{"formula": "scandium chloride ScCl3", "sg": "R-3", "xc": "PET-OMAD-S+D3(BJ) (machine-learned potential)", "highest zone-centre vibration of the computed cell [cm⁻¹]": 357.0}